Calculations on a random distribution of F on the C sublattice of WC (tungsten monocarbide) (P-6m2) (24% of C sites, equivalent to 11.8 per 100 total lattice sites, no thermal vibrations, isotropic average) with r2SCAN + Kubo-Greenwood on PBEsol geometries (remark: many defects may have changed form on relaxing) yield a residual resistivity ρ_0 of 263 μΩ·cm and a ratio of residual resistivity ρ_0 to defect content of 22 μΩ cm per % of sites. Calculations on randomly placed Mg atoms on Al sites in Al3Sc (Pm-3m) (12.0 per 100 lattice sites, or 16% of the Al sites, atoms at rest, averaged over directions) with PBEsol + Kubo-Greenwood yield a residual resistivity ρ_0 of 21.8 μΩ·cm and a ratio of residual resistivity ρ_0 to defect content of 1.8 μΩ cm per % of sites.